compound	symmetry	functional	result
half-Heusler HfCoSb	F-43m, No. 216	DFT (r2SCAN)	ΔE_hull 0.0 meV per atom; cohesive energy E_c 5.24 eV/atom; density 10.89 g/cm^3; energy of formation including the spin-orbit interaction -0.690 eV/atom
La7NiRh4	Cm, No. 8	DFT (r2SCAN)	electron occupation of the 5d subshell per lanthanum atom 2.1; DOS-weighted average of E − E_F over occupied La 5d states -2.04 eV; electron occupation of the 4f subshell per lanthanum atom 0.2; DOS-weighted average of E − E_F over occupied La 4f states -1.98 eV; electron occupation of the 3d subshell per nickel atom 8.9; DOS-weighted average of E − E_F over occupied Ni 3d states -2.10 eV
Ni8Pd2Cu	P-1, No. 2	DFT (r2SCAN)	worst-axis resistivity scaling figure of merit ρ_0 × λ 10.0 ×10⁻¹⁶ Ω m²; degree of spin polarization of the current 71 %
yttrium orthoferrite (YFeO3)	C2/m, No. 12	r²SCAN+U	m_e* along a 6.3 m0; electron mass parallel to the b-axis 31 m0
Ba2BS6	P2_1/c, No. 14	r²SCAN+rVV10	elastic constant C44 13.4 GPa; elastic constant C55 11.8 GPa; elastic constant C66 11.2 GPa; elastic constant C15 -1.9 GPa; elastic constant C25 -3.5 GPa; elastic constant C35 3.2 GPa
AgVS2	P-6m2, No. 187	DFT (r2SCAN)	max. atomic-sphere spin moment m_s 0.85 μ_B
Na2LuMoO4(PO4)	Ibca, No. 73	DFT (r2SCAN)	calculated E_gap 4.55 eV
La2CuN2	I4/mmm	DFT (r2SCAN)	interband part of Im ε(ω) at a photon energy of 3 eV 3.7; interband part of Im ε(ω) at a photon energy of 5 eV 5.3